Computed values

| Crystal | Case | Method | Remark | Harmonic wavenumber [cm-1] |
|---|---|---|---|---|
| alpha-cristobalite SiO₂ (101) surface carrying 4.9 × 10¹⁴ single silanols/cm² | band of the O-H stretch of hydrogen-bonded OH bonded to Ge (the higher in wavenumber of 2 such; one mode per cell) at the reacting site before the step Ge-O-H* + HfCl4 → Ge-O-HfCl3* + HCl (earlier: GeCl4 binds at O-H and loses Cl as HCl, then H2O replaces the grafted group's Cl with OH, releasing HCl (three times)), 1.6 nm² cell | rev-vdW-DF2 | such values missed their lab check in r2SCAN+rVV10 | 3367 |
| NH₂/NH-terminated β-Si₃N₄(101̄0) (4.5 NH₂ nm⁻², 4.5 NH nm⁻²) | band of the wag of NH2 bonded to Si (the higher in wavenumber of 2 such; one mode per cell) at the reacting site after the step N-H* + HfCl4 → N-HfCl3* + HCl, 1.3 nm² cell | GGA-PBEsol | such values missed their lab check in r2SCAN+rVV10; the product may have lower forms | 763 |